* clean (001) face of HfO$_2$ in the monoclinic phase, Cl atom (in Cl4Si2; bonded to Si; one of 4 alike) of reacted Si2Cl6 (split into Cl4Si2 (on O) and 2 × Cl (on Hf)), coverage 0.95 per nm²: r2SCAN+rVV10 (remark: the surface is metastable, as it has a lower form; other products may be lower) r(Cl-Si) 2.03 angstrom, z coordinate relative to the highest non-hydrogen atom of the slab without adsorbate 3.6 angstrom
* ZnO(10$\bar{1}$0) (wurtzite, clean surface), Cl atom (in Cl2Si; bonded to Si; one of 2 alike) of the adsorbed product of the step SiCl3* → SiCl2* + Cl* (earlier: Si2Cl6 dissociates at its bond to SiCl3; SiCl3 = trichlorosilyl), coverage 0.75 per nm²: r2SCAN+rVV10 (remark: the product may have lower forms) r(Cl-Si) 2.06 angstrom, z coordinate relative to the highest non-hydrogen atom of the slab without adsorbate 2.4 angstrom
* bare Si(100) in the p(2×2) buckled-dimer reconstruction, Cl atom (bonded to Si of the surface) of reacted MoO2Cl2 (split into ClMoO2 (on Si) and Cl (on Si)), coverage 0.85 per nm²: r2SCAN+rVV10 (remark: other products may be lower) d(Cl–Si_surf) 2.08 angstrom, z coordinate relative to the highest non-hydrogen atom of the slab without adsorbate 1.6 angstrom
* hydroxylated anatase TiO$_2$(001) surface (4.7 terminal OH/nm²), Cl atom (in Cl3Si; bonded to Si; one of 3 alike) of the adsorbed product of the step O-H* + SiCl4 → O-SiCl3* + HCl, coverage 0.78 per nm²: r2SCAN+rVV10 (remark: the real surface's full reconstruction is left out; the product may have lower forms) r(Cl-Si) 2.02 angstrom, z coordinate relative to the highest non-hydrogen atom of the slab without adsorbate 2.9 angstrom